Computed values

Ba$_8$Ta$_{16}$O$_{31}$ in I4/mmm
functional: DFT (r2SCAN)
compression modulus: 188 GPa

KAlSb$_4$ (101) surface in Pnma
functional: DFT (r2SCAN)
remark: perhaps lowered by a distortion
surface formation energy: 0.45 J m⁻²

gallium monobromide (GaBr) in Cmcm
functional: r2SCAN+rVV10
ΔH$_f$: -0.52 eV atom⁻¹

K$_3$SbO$_4$ in P2/c
functional: hybrid DFT (HSE06)
calculated lowest direct bandgap: 3.97 eV
calculated fundamental gap including spin–orbit effects: 3.83 eV

Sr$_2$Zr$_3$N$_5$ in R$\bar{3}$m
functional: DFT (r2SCAN)
total magnetic moment per atom: 0.00 μ_B/atom

Ti$_6$Co$_8$Be$_{15}$ (111) surface in Fm$\bar{3}$m
functional: DFT (r2SCAN)
surface formation energy: 2.38 J m⁻²

Sc3HfAs4 in Pm-3m
functional: DFT (r2SCAN)
compression modulus: 104 GPa

CaTiSiO5 in C2/c
functional: DFT (r2SCAN)
volumetric mass density: 3.54 g/cm3
energy relative to competing phases: -28 meV atom⁻¹
energy of cohesion: 6.53 eV atom⁻¹
expt.: density = 3.53 g/cm³ (titanite, calculated from X-ray cell)

bismuth trioxide (Bi$_2$O$_3$) in P4/nmm
functional: r2SCAN+D4
volumetric mass density: 9.30 g/cm3
energy relative to competing phases: 114 meV atom⁻¹
expt.: Bi2O3 (phase not stated): density = 9.044 g/cm³ (from fused basic nitrate)

AgAuGaInO4 in Pmma, No. 51
functional: hybrid DFT (HSE06)
average volume per atom: 13.4 Å³ per atom

Fe6CuAlC in F-43m, (110) surface
functional: DFT (r2SCAN)
WF: 4.32 eV

KSc$_2$Hf$_3$B$_8$O$_2$ in R$\bar{3}$m
functional: DFT (r2SCAN)
modulus of rigidity: 148 GPa
elastic modulus (E): 353 GPa

CsGdRu$_4$Si$_4$ in P4/mmm
functional: DFT (r2SCAN)
volumetric mass density: 6.42 g/cm3
energy of cohesion: 5.46 eV atom⁻¹
DOS(E$_F$): 0.492 per eV per atom

defect chalcopyrite CdAl2S4 in I-4
functional: HSEsol
total magnetic moment per atom: 0.00 μ_B/atom

zincblende beryllium selenide
functional: RPA on RPBE's orbitals, for r2SCAN+rVV10's lowest face
surface energy γ (RPA): 0.70 J m⁻²

Ba$_2$Nd$_2$Zn$_2$H in I$\bar{4}$
functional: r2SCAN+rVV10
remark: 4f moments left out; the magnetic order is undecided
largest site-resolved magnetic moment: 0.04 μ_B
magnetisation μ$_{0M}$: 0.05 T
spin polarization ratio at the Fermi energy (absolute value): 2 %